Calculated properties

Q: What does r²SCAN molecular dynamics give for the recoil ejection of HfF5 from the surface of rearranged form of amorphous HfO2 with F, then modified (O replaced by 2 F: 3.3 per nm²) (15.99 eV recoil along the outward surface normal applied to HfF5 as a unit, bridging ligands included, 1 Hf-O, 1 Hf-F and 4 F-Hf surface bonds, Hf 2.21 Å beneath the topmost atom, 1.19 nm² supercell, T = 0 K, single MD trajectory) (remark: may be off, as the trajectory didn't conserve energy well; a learned potential made the glass)?
A: The gain in potential energy (at 141.78 fs) is 7.60 eV, the gain in potential energy (at 167.52 fs) is 8.79 eV, the gain in potential energy (at 194.36 fs) is 8.71 eV, the gain in potential energy (at 221.36 fs) is 7.92 eV, the gain in potential energy (at 248.36 fs) is 9.43 eV and the gain in potential energy (at 274.94 fs) is 8.43 eV.

Task: estimate the r²SCAN molecular dynamics result for one impact of a neutral 50 eV Ar atom on α-quartz SiO2(0001) with 9.7 geminal silanols per nm² and an OH-for-F exchange density of 9.7 nm⁻² (0° incidence (along the normal), aimed 0.1 Å from the top Si atom, passing an F 1.3 Å above the top at 0.91 Å and an Si at the top at 0.10 Å, slab temperature 0 K, depths from the uppermost host atom, positive into the slab) (remark: one trajectory, not a mean).
Answer: gain in potential energy (at 25.9 fs) 15.48 eV, gain in potential energy (at 38 fs) 19.17 eV, gain in potential energy (at 66.5 fs) 31.10 eV, gain in potential energy (at 137.9 fs) 26.81 eV, gain in potential energy (at 200.6 fs) 24.16 eV and gain in potential energy (at 264.7 fs) 20.98 eV

Q: What does r²SCAN molecular dynamics give for the recoil ejection of Br from the surface of bare buckled-dimer Si(100)-p(2×2) + Br (3.4 nm⁻²) (outermost Br atom with 1 Br-Si bond to the surface, 4.746 eV recoil along the outward surface normal, 1.18 nm² cell, 0 K, single trajectory)?
A: The gain in potential energy (at 16.28 fs) is 0.78 eV, the gain in potential energy (at 35.22 fs) is 1.78 eV, the gain in potential energy (at 58.12 fs) is 2.79 eV, the gain in potential energy (at 85.95 fs) is 3.48 eV, the gain in potential energy (at 121.72 fs) is 3.83 eV and the gain in potential energy (at 169.41 fs) is 3.88 eV.